[optPBE-vdW] cubic Nb6CuPb [Pm-3] (remark: doubtful: it includes the strain energy of another functional's geometry): energy of mixing ΔE_mix (reference states: Nb3Cu and Nb3Pb, both in space group Pm-3n) = 60.98 meV atom⁻¹